[DFT-r2SCAN] TlThN [P4/nmm]: ρ = 10.52 g/cm^3, energy relative to competing phases = -113 meV atom⁻¹, cohesive energy = 5.54 eV/atom, N(EF) = 0.45 per eV per atom
[DFT-r2SCAN] CuGe4Hf2 [Cmcm, #63]: magnetic moment = 0.0 μ_B/atom